Computed values

With PET-OMat-S (machine-learned potential), we obtain for ordered Ag$_{2}$Te$_{0.5}$Se$_{2.5}$ (I4/m) a frequency of the lowest Γ-point optical mode (negative values denote imaginary frequencies) of 51.36 cm^-1.